Simulation summary

* Cu [Fm-3m, cubic], ordered alloy with Pd on 1 of 16 Cu sites, neutral Cu15Pd cell of symmetry Im-3m, in tension along [110], other stresses relaxed: r2SCAN meta-GGA (remark: not checked against measurements; earlier instabilities weren't tested) ideal tensile strength (ITS, first local maximum in true stress) 5.32 GPa, critical engineering strain ε_c at peak tensile stress 7.5 %, solute-induced relative change in the host's ideal strength in tension -2.0 %